Computed values

When the (0001) surface of Sc4CoNi2 (R-3m) is calculated with r²SCAN, the work function φ is 2.7 eV. When LaSbS3 (Pnma) is calculated with r²SCAN, the optical dielectric constant calculated with r2SCAN is 8.57. We ran r2SCAN, quasi-harmonic to first order on NaTa3O8 (P21/c) and found that its average linear CTE at 300 K (r2SCAN) is 6.3 ×10⁻⁶ K⁻¹, its mean αL (r²SCAN, 300–1000 K) is 7.5 ×10⁻⁶ K⁻¹, its r2SCAN-calculated mean Grüneisen constant at 300 K is 0.90 and its r2SCAN thermal pressure coefficient at 300 K is 2.31 MPa/K. When Ru6Al5As (Immm) is calculated with phonons alone in r2SCAN, at 300 K, the electron mean free path λ (300 K) is 10.0 nm and the ρph(300 K) is 10.34 μΩ cm. When Al2SnTe (I-42d) is calculated with HSEsol, the ΔHf is -0.2 eV per atom. We ran r2SCAN+rVV10 on the SrZnBi2(101) surface (I4/mmm) and found that its work function φ is 3.8 eV. When M'-type LuTaO4 (NSP calculation) is calculated with r2SCANh, the computed direct gap Eg^dir is 5.92 eV and the density is 9.81 g cm⁻³. When LuTaO4 (phase not stated) is measured, the density is 9.75 g/cm³. We ran r2SCAN+rVV10 on InGa3Se4 (P6_3mc) and found that its κph,a (300 K, r2SCAN BTE) is 16.53 W m-1 K-1, its phonon thermal conductivity along b at 300 K from r²SCAN Boltzmann transport calculations is 16.53 W m-1 K-1, its lattice contribution to the c-axis thermal conductivity at 300 K from Boltzmann transport theory at the r2SCAN level is 0.69 W m-1 K-1, its κ-weighted median phonon MFP (r2SCAN, BTE, 300 K) is 90.0 nm, its κL (avg., isotopically pure, 300 K, r2SCAN-BTE) is 11.74 W m-1 K-1 and its relative weight of four-phonon processes in the scattering of heat-conducting phonons at 300 K (r2SCAN Boltzmann transport) is 10.0 %. When Na4GeO4 (P-1) is calculated with a learned potential, at 300 K with vibrations, on a structure that the potential relaxed and DFT didn't, the mean atomic volume at T = 300 K from a machine-learned force field with lattice vibrations is 13.63 Å³/atom. When the Rb2Zn3O4(110) surface (C2/c) is calculated with r²SCAN, the surface formation energy is 0.4 J m⁻². We ran r²SCAN on Y3Ge3Si2 (P-62m) and found that its density is 5.38 g cm⁻³, its decomposition energy (negative if stable) is 10 meV atom⁻¹, its cohesive energy per atom is 4.91 eV per atom and its DOS at EF is 0.48 per eV per atom. When MgBe2Se3 (Cc) is calculated with HSE06, the HSE06 lattice thermal conductivity in the a direction at 300 K from the phonon BTE is 20.29 W m-1 K-1, the HSE06 phonon thermal conductivity in the b direction at 300 K from Boltzmann transport theory is 19.39 W m-1 K-1, the c-axis lattice thermal conductivity at 300 K from the Boltzmann transport equation with HSE06 is 19.40 W m-1 K-1, the phonon mean free path at 50% cumulative lattice thermal conductivity at 300 K (BTE, HSE06) is 161.9 nm, the orientation-averaged phonon thermal conductivity at 300 K excluding phonon-isotope scattering (BTE with the HSE06 hybrid functional) is 21.87 W m-1 K-1 and the relative contribution of four-phonon processes to the scattering of heat-carrying modes at 300 K, from the Boltzmann transport equation with HSE06 is 7.0 %.